DFT results

[r2SCAN with half a core hole] am-InGaZnO4, O atom (neighbours Zn at 2.02 Å (which has 4 O), In at 2.11 Å (5 O), In at 2.12 Å (5 O), In at 2.27 Å (5 O); 2.54 Å from the defect) at an O vacancy (charge +2; the missing O was bonded to 3 In; nearest metals In at 2.1 Å, In at 2.2 Å, In at 2.2 Å, Zn at 3.0 Å and In at 3.2 Å), spectrum broadened by 1 eV, photon energies calibrated using the experimental ZnO peak (remark: not checked against measurements; a learned potential made the glass): peak cross-section of the O K-edge absorption (1st of 3 peaks) = 0.92 Mb, peak cross-section of the O K-edge absorption (2nd of 3 peaks) = 1.21 Mb, peak cross-section of the O K-edge absorption (3rd of 3 peaks) = 0.62 Mb